Co2Pd6Ni (Fmmm, #69), under biaxial strain of -0.75% in the (001) plane by MACE-MPA-0 (machine-learned potential) -> E_strained − E_unstrained 1.061 meV per atom, average in-plane stress (tensile positive) -1.642 GPa
AlGa3AsSb3 (P3m1, #156), under biaxial strain of +2% in the (0001) plane by PET-OMat-S (machine-learned potential) -> E_strained − E_unstrained 7.268 meV per atom, average in-plane stress (tensile positive) 1.987 GPa